Relaxed structures from a DFT study of Si on Al's site at the Sb core of the 30° Shockley partial in AlSb (F-43m)

They can include metastable forms and reference structures, such as a clean host or a free molecule. Learned potentials proposed many of the starting structures, and made any amorphous part.

The defect in the dipole's cell (Al287Sb288Si, charge -1), relaxed in r2SCAN:
576
Lattice="23.3494 -21.4254 1.0394 22.1577 21.4254 -0.9375 0 0 17.4789" pbc="T T T"
Sb 13.614 10.237 -0.394
Al 16.155 11.125 -0.259
Al 31.302 11.169 -0.334
Sb 18.733 6.682 -0.209
Sb 26.318 6.675 -0.178
Al 21.263 7.565 -0.173
Al 28.832 7.568 -0.238
Sb 21.236 10.239 -0.188
Sb 28.8 10.241 -0.243
Al 23.763 11.129 -0.184
Sb 16.184 13.808 -0.23
Al 18.724 14.695 -0.152
Al 26.29 14.701 -0.182
Sb 23.878 3.108 -0.091
Al 18.805 4.009 -0.137
Al 26.391 4.002 -0.118
Sb 23.769 13.804 -0.145
Sb 18.791 17.371 -0.059
Sb 26.328 17.373 -0.097
Al 24.007 0.436 0.04
Al 21.331 18.279 -0.03
Sb 13.957 -0.449 0.142
Al 16.47 0.459 0.052
Al 14.077 -3.147 0.293
Al 29.272 -3.121 0.254
Sb 31.915 -7.571 0.425
Sb 11.606 -4.077 0.435
Sb 34.465 -3.914 0.418
Al 11.654 -6.73 0.456
Al 34.445 -6.62 0.527
Sb 9.139 -7.6 0.636
Al 6.685 -3.139 0.769
Al 37.025 -3.068 0.913
Sb 6.852 -0.464 0.973
Al 4.366 0.455 1.037
Sb 44.879 -0.466 1.189
Al 42.388 0.447 1.245
Sb 4.633 3.126 1.327
Sb 37.192 -0.407 1.37
Al 7.207 3.976 1.408
Sb 7.25 6.665 1.506
Al 37.58 4.08 1.617
Sb 37.623 6.741 1.655
Al 9.798 7.527 1.705
Sb 35.073 3.26 1.809
Al 32.59 7.633 1.801
Sb 32.569 10.294 1.825
Al 12.346 11.164 1.764
Sb 10.326 -0.54 1.895
Sb 12.456 2.992 1.877
Sb 14.902 6.655 1.876
Sb 30.099 6.686 1.937
Sb 17.429 10.235 1.938
Al 14.985 3.971 1.971
Al 30.163 4.008 2.004
Sb 22.533 6.674 2.019
Al 17.442 7.554 1.962
Al 25.055 7.564 2.008
Sb 25.024 10.238 1.997
Al 19.964 11.126 1.994
Al 27.543 11.133 1.952
Sb 19.984 13.804 2.033
Sb 27.539 13.805 1.988
Sb 32.741 -0.456 2.118
Sb 20.082 3.116 2.069
Sb 27.658 3.109 2.07
Al 22.605 4.001 2.082
Al 22.515 14.7 2.05
Sb 22.573 17.376 2.144
Al 25.104 18.285 2.115
Sb 25.306 -0.46 2.219
Al 20.225 0.446 2.228
Al 27.816 0.436 2.181
Sb 17.711 -0.449 2.258
Si 12.673 0.381 2.273
Sb 20.401 -18.298 2.399
Al 22.924 -17.395 2.366
Sb 22.995 -14.718 2.446
Al 22.993 -6.69 2.448
Sb 22.932 -4.017 2.372
Al 17.861 -3.122 2.388
Al 25.453 -3.132 2.38
Al 17.975 -13.802 2.505
Al 25.524 -13.827 2.461
Sb 17.979 -11.131 2.527
Sb 25.55 -11.149 2.486
Al 28.085 -10.27 2.536
Al 20.497 -10.249 2.483
Sb 20.473 -7.576 2.46
Sb 28.076 -7.59 2.502
Al 15.408 -6.694 2.532
Sb 15.357 -4.019 2.469
Sb 30.567 -4.017 2.481
Al 33.091 -3.08 2.533
Al 30.609 -6.696 2.584
Al 10.393 -3.1 2.627
Al 35.053 0.72 2.617
Sb 33.172 -11.197 2.694
Al 12.926 -10.242 2.651
Sb 12.894 -7.569 2.658
Sb 35.717 -7.562 2.744
Al 7.893 -6.716 2.844
Sb 7.913 -4.054 2.919
Al 38.266 -6.704 2.983
Sb 38.325 -4.024 3.073
Al 40.888 -3.146 3.174
Sb 3.123 -0.456 3.224
Al 8.23 0.436 3.185
Al 0.62 0.451 3.296
Sb 41.144 -0.477 3.409
Al 38.649 0.396 3.509
Sb 8.482 3.089 3.622
Sb 38.804 3.098 3.75
Al 36.365 7.629 3.849
Sb 11.085 6.591 3.918
Al 11.057 3.879 3.979
Al 33.87 4.185 4.003
Sb 33.83 6.825 3.992
Al 13.61 7.544 4.037
Sb 13.615 10.241 3.975
Al 31.314 11.153 4.035
Al 28.838 7.575 4.128
Sb 28.803 10.246 4.126
Al 16.154 11.132 4.112
Sb 16.177 13.817 4.142
Sb 16.274 3.117 4.196
Sb 31.429 3.109 4.175
Al 18.807 4.006 4.241
Al 26.391 4 4.248
Sb 18.73 6.678 4.163
Sb 26.324 6.674 4.189
Al 21.261 7.563 4.196
Sb 21.236 10.238 4.181
Al 23.763 11.13 4.186
Sb 23.773 13.805 4.225
Al 18.719 14.699 4.221
Al 26.296 14.703 4.191
Al 31.523 0.412 4.328
Sb 23.88 3.108 4.275
Sb 18.778 17.376 4.321
Sb 26.343 17.379 4.279
Al 21.319 18.281 4.342
Sb 21.527 -0.454 4.403
Sb 29.025 -0.463 4.409
Al 24.035 0.437 4.39
Al 16.423 0.457 4.419
Sb 24.175 -18.294 4.542
Al 21.656 -3.125 4.543
Sb 13.879 -0.436 4.51
Al 19.147 -17.401 4.6
Al 26.718 -17.398 4.556
Sb 26.788 -14.719 4.646
Al 21.736 -13.826 4.637
Sb 24.263 -7.584 4.641
Al 19.205 -6.689 4.641
Sb 19.144 -4.016 4.568
Sb 26.735 -4.029 4.587
Al 14.071 -3.138 4.64
Al 29.259 -3.127 4.63
Sb 19.217 -14.721 4.672
Al 29.331 -13.841 4.718
Sb 29.364 -11.154 4.735
Sb 21.755 -11.148 4.664
Al 24.28 -10.26 4.667
Al 16.718 -10.247 4.719
Sb 16.692 -7.577 4.7
Al 26.793 -6.704 4.673
Sb 14.206 -11.137 4.802
Sb 31.919 -7.568 4.793
Sb 34.482 -3.912 4.782
Al 31.905 -10.266 4.853
Al 11.627 -6.668 4.856
Al 34.452 -6.619 4.892
Sb 11.567 -3.977 4.865
Sb 9.136 -7.607 5.011
Al 6.71 -3.146 5.15
Al 35.109 0.721 5.233
Al 37.064 -3.102 5.26
Sb 6.924 -0.468 5.342
Al 4.419 0.454 5.41
Sb 44.838 -0.461 5.56
Al 42.336 0.447 5.639
Sb 37.419 -0.474 5.717
Sb 4.634 3.128 5.7
Al 7.191 4.008 5.791
Al 37.605 4.083 5.949
Sb 7.248 6.688 5.878
Sb 37.63 6.744 6.008
Sb 35.115 3.237 6.131
Al 9.802 7.528 6.071
Al 12.345 11.167 6.134
Sb 12.397 3.046 6.239
Sb 14.902 6.659 6.249
Al 32.584 7.636 6.206
Sb 32.569 10.293 6.212
Al 14.944 3.975 6.343
Al 30.152 4.01 6.341
Sb 30.092 6.686 6.306
Al 17.441 7.556 6.334
Sb 17.43 10.236 6.305
Al 27.537 11.117 6.324
Sb 20.091 3.114 6.439
Sb 27.649 3.107 6.439
Sb 22.534 6.672 6.386
Al 25.055 7.559 6.374
Sb 25.018 10.231 6.366
Al 19.965 11.123 6.363
Sb 19.985 13.8 6.399
Sb 27.523 13.786 6.366
Al 22.514 14.698 6.418
Sb 32.958 -0.394 6.473
Al 22.611 4 6.452
Sb 22.57 17.374 6.507
Al 25.097 18.286 6.483
Sb 17.754 -0.457 6.579
Sb 25.277 -0.465 6.601
Al 20.257 0.444 6.567
Al 27.775 0.434 6.578
Al 22.916 -17.395 6.737
Sb 22.928 -4.019 6.741
Al 17.877 -3.129 6.744
Sb 20.389 -18.297 6.772
Sb 22.992 -14.717 6.816
Al 25.523 -13.824 6.831
Sb 20.472 -7.576 6.829
Al 22.991 -6.692 6.817
Sb 15.373 -4.022 6.81
Sb 30.591 -3.995 6.846
Al 25.448 -3.135 6.751
Al 12.612 0.419 6.782
Al 17.981 -13.801 6.868
Sb 17.981 -11.132 6.895
Sb 25.552 -11.145 6.856
Al 28.088 -10.263 6.91
Al 20.497 -10.249 6.851
Sb 28.085 -7.581 6.874
Al 15.422 -6.7 6.885
Al 33.122 -3.044 6.89
Al 12.938 -10.283 6.997
Sb 12.924 -7.623 6.98
Al 30.62 -6.679 6.952
Sb 33.173 -11.195 7.062
Sb 35.713 -7.559 7.116
Al 7.877 -6.754 7.224
Al 10.377 -3.258 7.184
Sb 7.868 -4.097 7.323
Al 38.26 -6.699 7.363
Sb 38.305 -4.017 7.468
Al 40.865 -3.134 7.552
Sb 3.111 -0.455 7.563
Al 0.619 0.455 7.635
Al 7.994 0.464 7.636
Sb 41.049 -0.456 7.814
Sb 10.369 -0.665 7.876
Al 38.547 0.477 7.959
Sb 8.458 3.101 7.993
Sb 38.783 3.153 8.132
Al 36.369 7.604 8.215
Al 33.867 4.057 8.347
Sb 11.068 6.615 8.302
Sb 13.613 10.244 8.344
Al 11.05 3.912 8.353
Sb 33.855 6.728 8.351
Al 13.605 7.549 8.407
Al 31.299 11.147 8.409
Sb 31.392 3.132 8.534
Sb 18.735 6.683 8.531
Al 28.831 7.558 8.501
Sb 28.796 10.229 8.498
Al 16.155 11.128 8.48
Sb 16.182 13.81 8.507
Al 31.604 0.469 8.617
Sb 16.281 3.11 8.55
Sb 23.88 3.105 8.648
Al 18.805 4.01 8.603
Al 26.392 3.998 8.621
Sb 26.316 6.67 8.561
Al 21.264 7.564 8.565
Sb 21.234 10.238 8.551
Al 23.76 11.126 8.556
Sb 23.761 13.801 8.597
Al 18.722 14.696 8.585
Al 26.282 14.695 8.565
Sb 29.095 -0.455 8.746
Sb 18.784 17.372 8.677
Sb 26.308 17.368 8.654
Al 21.321 18.28 8.705
Sb 14.105 -0.494 8.835
Sb 21.509 -0.455 8.778
Al 16.562 0.45 8.774
Al 24.014 0.433 8.77
Sb 24.173 -18.292 8.91
Al 26.713 -17.394 8.93
Sb 19.143 -4.019 8.937
Al 21.653 -3.126 8.913
Al 19.145 -17.391 8.975
Sb 19.213 -14.712 9.045
Sb 26.788 -14.716 9.014
Al 21.734 -13.821 9.008
Sb 21.755 -11.143 9.035
Al 24.28 -10.256 9.037
Sb 24.265 -7.579 9.011
Al 19.202 -6.692 9.011
Al 26.796 -6.697 9.042
Sb 26.741 -4.02 8.956
Al 14.134 -3.176 9.02
Al 29.27 -3.123 8.994
Al 29.332 -13.843 9.1
Sb 29.363 -11.157 9.11
Al 16.713 -10.255 9.087
Sb 16.688 -7.582 9.067
Sb 14.203 -11.157 9.17
Al 31.904 -10.267 9.223
Sb 31.915 -7.569 9.164
Al 11.689 -6.864 9.22
Sb 11.705 -4.237 9.231
Sb 34.465 -3.912 9.157
Al 34.446 -6.617 9.265
Sb 9.139 -7.625 9.385
Al 6.658 -3.138 9.534
Al 37.026 -3.065 9.651
Sb 6.72 -0.456 9.77
Al 4.264 0.472 9.812
Sb 44.862 -0.464 9.905
Al 42.375 0.45 9.971
Sb 37.195 -0.404 10.107
Sb 4.611 3.134 10.08
Al 7.189 3.98 10.187
Sb 7.244 6.668 10.261
Al 37.58 4.082 10.356
Sb 37.621 6.744 10.393
Sb 35.072 3.26 10.549
Al 9.792 7.538 10.454
Al 32.588 7.618 10.542
Al 12.345 11.168 10.505
Sb 12.445 3.059 10.581
Sb 14.915 6.677 10.613
Sb 32.572 10.275 10.567
Al 14.969 3.997 10.7
Al 30.161 4.001 10.744
Sb 30.096 6.677 10.678
Al 17.45 7.567 10.702
Al 25.055 7.56 10.747
Sb 17.432 10.244 10.677
Sb 25.02 10.232 10.737
Al 19.966 11.129 10.734
Al 27.538 11.12 10.692
Sb 27.53 13.789 10.73
Sb 20.088 3.116 10.806
Sb 27.655 3.105 10.81
Al 22.607 4.002 10.82
Sb 22.535 6.674 10.757
Sb 19.977 13.805 10.773
Al 22.506 14.697 10.791
Sb 10.442 -0.688 10.862
Sb 32.741 -0.455 10.86
Al 27.81 0.432 10.922
Sb 22.55 17.372 10.883
Al 25.072 18.281 10.86
Sb 17.781 -0.457 10.986
Sb 25.298 -0.461 10.961
Al 12.839 0.427 10.995
Al 20.27 0.447 10.961
Sb 20.394 -18.295 11.138
Al 22.916 -17.39 11.106
Sb 22.928 -4.015 11.113
Al 17.89 -3.13 11.122
Al 25.45 -3.132 11.12
Sb 22.991 -14.714 11.185
Al 17.973 -13.8 11.244
Al 25.522 -13.825 11.201
Sb 25.548 -11.147 11.227
Al 20.494 -10.247 11.222
Sb 20.469 -7.573 11.201
Sb 28.075 -7.589 11.246
Al 22.99 -6.689 11.188
Sb 15.397 -4.042 11.205
Sb 30.566 -4.018 11.221
Sb 17.975 -11.127 11.269
Al 28.084 -10.269 11.284
Al 15.433 -6.714 11.266
Al 30.609 -6.697 11.326
Al 33.091 -3.08 11.273
Sb 33.168 -11.188 11.436
Al 12.951 -10.323 11.387
Sb 12.951 -7.676 11.396
Al 10.427 -3.316 11.385
Al 35.055 0.72 11.357
Sb 35.716 -7.559 11.483
Al 7.884 -6.741 11.59
Al 38.266 -6.702 11.722
Sb 7.892 -4.081 11.671
Sb 38.323 -4.023 11.812
Al 40.886 -3.144 11.913
Al 8.167 0.379 11.925
Sb 3.019 -0.462 11.967
Al 0.545 0.459 12.034
Sb 41.146 -0.474 12.146
Al 38.651 0.399 12.248
Sb 8.514 3.038 12.352
Sb 38.8 3.101 12.492
Al 36.369 7.617 12.601
Al 11.084 3.894 12.706
Al 33.87 4.182 12.745
Sb 11.08 6.602 12.663
Sb 33.831 6.821 12.735
Sb 13.614 10.245 12.714
Al 13.61 7.549 12.772
Al 31.311 11.14 12.773
Sb 16.278 3.114 12.917
Sb 31.428 3.107 12.916
Sb 18.735 6.681 12.9
Sb 26.322 6.671 12.93
Al 21.263 7.564 12.935
Al 28.836 7.568 12.868
Sb 21.236 10.238 12.92
Sb 28.801 10.237 12.866
Al 16.153 11.136 12.851
Al 23.761 11.127 12.926
Sb 16.175 13.82 12.882
Al 26.286 14.698 12.929
Sb 23.878 3.107 13.016
Al 18.802 4.008 12.972
Al 26.389 3.997 12.989
Sb 23.766 13.801 12.963
Al 18.716 14.699 12.962
Sb 26.327 17.37 13.01
Al 16.5 0.448 13.142
Al 24.031 0.436 13.14
Al 31.521 0.41 13.069
Sb 18.771 17.376 13.062
Al 21.309 18.282 13.086
Sb 14.027 -0.473 13.239
Sb 21.523 -0.451 13.164
Sb 29.021 -0.464 13.151
Sb 24.158 -18.29 13.285
Al 19.143 -17.398 13.341
Al 26.701 -17.389 13.308
Sb 19.146 -4.013 13.321
Sb 26.731 -4.026 13.329
Al 21.657 -3.123 13.289
Sb 19.213 -14.717 13.413
Sb 26.782 -14.712 13.389
Al 21.733 -13.823 13.378
Sb 21.751 -11.145 13.406
Al 24.276 -10.258 13.408
Sb 24.259 -7.582 13.382
Al 19.206 -6.686 13.389
Al 26.789 -6.701 13.414
Al 14.113 -3.15 13.373
Al 29.257 -3.127 13.371
Al 29.331 -13.849 13.476
Sb 29.364 -11.16 13.482
Al 16.717 -10.243 13.468
Sb 16.692 -7.571 13.457
Sb 31.919 -7.57 13.536
Sb 34.482 -3.913 13.523
Sb 14.214 -11.153 13.567
Al 31.904 -10.269 13.601
Al 11.674 -6.786 13.57
Al 34.451 -6.62 13.634
Sb 11.66 -4.14 13.574
Sb 9.146 -7.624 13.747
Al 6.68 -3.128 13.888
Al 37.065 -3.102 14.002
Al 35.113 0.719 13.974
Sb 6.781 -0.452 14.071
Al 4.313 0.462 14.132
Sb 44.818 -0.461 14.319
Al 42.322 0.447 14.388
Sb 4.627 3.125 14.436
Sb 37.425 -0.475 14.458
Al 7.215 3.943 14.535
Sb 7.255 6.64 14.62
Al 37.606 4.083 14.696
Sb 37.63 6.745 14.765
Al 9.802 7.511 14.822
Sb 10.28 -0.625 14.915
Sb 12.445 3.047 14.949
Sb 35.116 3.236 14.874
Al 32.583 7.638 14.947
Al 12.343 11.162 14.876
Sb 14.914 6.674 14.981
Sb 30.092 6.687 15.048
Sb 17.434 10.243 15.044
Sb 32.57 10.295 14.954
Al 14.96 3.993 15.065
Al 30.151 4.011 15.082
Sb 22.535 6.674 15.127
Al 17.449 7.565 15.069
Al 25.056 7.561 15.114
Sb 25.021 10.234 15.106
Al 19.968 11.127 15.103
Al 27.54 11.125 15.061
Sb 19.986 13.803 15.139
Sb 27.534 13.795 15.097
Sb 32.959 -0.394 15.212
Sb 20.087 3.116 15.176
Sb 27.648 3.108 15.18
Al 22.608 4 15.191
Al 22.515 14.699 15.158
Sb 22.569 17.373 15.246
Al 25.096 18.283 15.218
Sb 25.273 -0.464 15.35
Al 20.244 0.447 15.333
Al 27.772 0.434 15.321
Sb 17.737 -0.449 15.359
Al 12.636 0.391 15.365
Sb 20.382 -18.297 15.513
Al 22.908 -17.392 15.481
Sb 22.925 -4.017 15.488
Al 17.871 -3.121 15.496
Al 25.446 -3.133 15.494
Sb 22.988 -14.715 15.557
Al 17.979 -13.799 15.613
Al 25.519 -13.822 15.574
Sb 17.979 -11.128 15.643
Sb 25.55 -11.143 15.596
Al 20.495 -10.246 15.596
Sb 20.469 -7.573 15.577
Sb 28.084 -7.58 15.613
Al 15.417 -6.683 15.643
Al 22.989 -6.69 15.561
Sb 15.365 -4.003 15.58
Sb 30.591 -3.994 15.585
Al 33.122 -3.045 15.63
Al 28.086 -10.262 15.651
Al 30.62 -6.679 15.692
Al 10.388 -3.135 15.722
Sb 33.172 -11.208 15.809
Al 12.94 -10.281 15.759
Sb 12.926 -7.624 15.756
Sb 35.712 -7.564 15.857
Al 7.886 -6.726 15.948
Sb 7.902 -4.07 16.029
Al 38.258 -6.701 16.105
Sb 38.305 -4.019 16.211
Al 40.865 -3.136 16.297
Sb 3.099 -0.46 16.321
Al 8.23 0.351 16.278
Al 0.613 0.454 16.392
Sb 41.052 -0.459 16.568
Al 38.549 0.473 16.706
Sb 8.498 3.022 16.731
Sb 38.785 3.148 16.876
Sb 11.085 6.576 17.049
Al 36.366 7.619 16.968
Al 11.062 3.857 17.058
Al 33.869 4.061 17.088
Sb 33.855 6.732 17.093
Al 13.608 7.54 17.141
Sb 16.278 3.119 17.283
Sb 31.393 3.135 17.274
Al 31.606 0.471 17.355
Sb 21.498 -0.453 17.537
Sb 29.099 -0.453 17.485
Sb 24.175 -18.292 17.648
Al 19.145 -17.393 17.718
Al 26.717 -17.395 17.665
Sb 19.133 -4.012 17.689
Sb 26.743 -4.019 17.695
Al 21.647 -3.125 17.66
Sb 19.214 -14.714 17.786
Sb 26.788 -14.717 17.754
Al 29.336 -13.853 17.827
Al 21.734 -13.822 17.75
Sb 29.365 -11.164 17.844
Sb 21.756 -11.145 17.775
Al 24.281 -10.256 17.778
Al 16.708 -10.246 17.835
Sb 16.68 -7.572 17.821
Sb 24.267 -7.58 17.751
Al 19.195 -6.687 17.759
Al 26.797 -6.696 17.781
Sb 14.195 -11.138 17.938
Al 31.904 -10.269 17.963
